OH-terminated amorphous Ta2O5 (4.7 OH nm⁻²), HfCl4 adsorbed on a full inhibitor layer of butanethiol (bound by BuSH + OH* → C4H9S* + H2O; 3.1 per nm²), 1.27 nm² supercell / transition-state theory on rev-vdW-DF2//r2SCAN+rVV10 (remark: not checked against measurements; one patch of a glass that a learned potential made; the slab has a lower form; with estimated vibrations) / k_B T² d ln k_des/dT for molecular desorption at 250 °C 1.16 eV / log10(k_des/s⁻¹) for molecular desorption at 150 °C 3.7 / log10(k_des/s⁻¹) for molecular desorption at 250 °C 6.3 / log10(k_des/s⁻¹) for molecular desorption at 350 °C 8.1